Computed values

initially bare Nb(110), after adsorbing 9.8 F per nm², 0.92 nm² cell by RPBE//r²SCAN+rVV10 (remark: r2SCAN+rVV10 missed its lab check on level shifts) => WF 4.40 eV, change in surface work function compared with the surface before modification 0.02 eV
Al₃Ir (P6₃/mmc, hexagonal), isolated 0.85 nm thick (112̄0) slab, 4-layer slab by PBEsol on rescaled r²SCAN geometries (remark: this method missed its lab check on elements' work functions) => work function Φ 4.63 eV